First-principles data

scalar-relativistic PBE0 run on free pair of neutral iron and bismuth atoms, lowest electronic state found, head-on collision, by centre-of-mass energy (remark: not checked against measurements) finished: internuclear separation at closest approach for E = 1000 eV = 0.664 angstrom, internuclear separation at closest approach for E = 3000 eV = 0.4843 angstrom